Calculations on Ni diffusing by the vacancy mechanism in orthorhombic TiSi [No. 62] (substituting for Ti, with an Ti vacancy partner, cell setting b < c < a) with DFT (r2SCAN) yield a Bader charge on Ni at the saddle point of -0.10 e, a local magnetic moment on Ni in the transition state of 0 Bohr magnetons, a transition-state relaxation volume of -0.3 Å^3, a shortest Ni–Si separation in the transition-state geometry of 2.45 Å and a shortest Ni–Ti separation in the transition-state geometry of 3.19 Å. Calculations on a surface Ni atom (bonded to 5 Si, and to Mg of the adsorbate; 0.1 Å below the adsorbate-free surface's top heavy atom) beside adsorbed MgCp2 (with a ligand detached from its metal) on clean NiSi(010) surface (indexed in Pnma with b as the shortest axis) (adsorbate coverage of 0.89 per nm²) with r²SCAN on r²SCAN+rVV10 geometries (remark: the thin slab distorts; the surface is metastable, as it has a lower form; partly dissociated, with a bond stretched by over 18%; at best metastable, as a reacted form is lower) yield a ground-state partial charge on Ni from Bader analysis of -0.58 e and a final-state Bader charge of Ni, including the core-hole charge of -0.20 e.